Computed values

crystal & symmetry & method & remark & mean distance to the nearest neighbour [Å] \\
\hline
F6 Hf1 V1 & Fm-3m & DFT-r2SCAN & doubtful: two programs disagree under PBEsol & 1.999 \\